Computed values

## Ta4NbC5 in R-3m
PET-OMat-S (machine-learned potential) results
enthalpy of formation: -0.62 eV per atom

## copper(I) gallium oxide in P4mm
optB88-vdW results
remark: doubtful: it includes the strain energy of another functional's geometry
enthalpy of formation: -0.88 eV per atom

## La2Al3Sn in Pmm2
PET-OMat-S (machine-learned potential) results
enthalpy of formation: -0.56 eV per atom

## RuCoPtNi in Pmmm
PBE results
remark: doubtful
enthalpy of formation: 0.09 eV per atom

## zinc-blende CdTe in F-43m
MACE-MPA-0 (machine-learned potential) results
enthalpy of formation: -0.49 eV per atom
observed: formation enthalpy = -24.3 kcal/mol (298 K)

## SnGeSi8 in R3m
PET-OMAD-S (machine-learned potential) results
enthalpy of formation: 0.06 eV per atom

## PtRuNi2Si4 in Pm
PET-OMat-S (machine-learned potential) results
enthalpy of formation: -0.57 eV per atom

## HfTiSi4 in C2/m
LDA results
enthalpy of formation: -0.65 eV per atom

## InGaAsSb in Pmm2
PBEsol results
enthalpy of formation: -0.13 eV per atom

## La2CrO4 in I4/mmm
PBEsol results
remark: doubtful: it includes the strain energy of another functional's geometry
enthalpy of formation: -2.85 eV per atom

## Ba3ZrPb2O9 in P-3m1
PBEsol results
enthalpy of formation: -2.33 eV per atom

## Mg4ReN4 in P-43m
PBE results
remark: doubtful: it includes the strain energy of another functional's geometry
enthalpy of formation: 0.14 eV per atom

## AuGa2 in P-3m1
PET-OMat-S (machine-learned potential) results
enthalpy of formation: -0.13 eV per atom

## CuAu3 in Pm-3m
PBEsol results
enthalpy of formation: -0.03 eV per atom
observed: CuAu3 (phase not stated): formation enthalpy = -16.1 kJ/mol (298 K)

## Sr2MgReS6 in Fm-3m
PBE results
enthalpy of formation: -0.96 eV per atom

## Co2GeSi in P21
LDA results
remark: doubtful: it includes the strain energy of another functional's geometry
enthalpy of formation: -0.41 eV per atom

## La2WO6 in Ccce
LDA results
remark: doubtful: it includes the strain energy of another functional's geometry
enthalpy of formation: -3.34 eV per atom
observed: La2WO6 (phase not stated): formation enthalpy = -2807 kJ/mol

## In2As2AlP5 in R3m
PBEsol results
enthalpy of formation: -0.02 eV per atom

## Pb2Ge3C5 in C2
PBEsol results
enthalpy of formation: 0.91 eV per atom

## rock salt yttrium monoarsenide in Fm-3m
optB86b-vdW results
remark: doubtful: it includes the strain energy of another functional's geometry
enthalpy of formation: -1.61 eV per atom
observed: formation enthalpy = -77.4 kcal/mol (NaCl structure)

## AgCuPtSn in F-43m
MACE-MPA-0 (machine-learned potential) results
enthalpy of formation: -0.12 eV per atom

## Ta3Te4 in P63/m
PBE results
enthalpy of formation: -0.29 eV per atom

## Sn4S5Se3 in Cm, Cm chemical order, 33% hetero-pairs
LDA results
remark: doubtful: it includes the strain energy of another functional's geometry
enthalpy of formation: -0.44 eV per atom

## NiPdGeSi in Pm
MACE-MPA-0 (machine-learned potential) results
enthalpy of formation: -0.40 eV per atom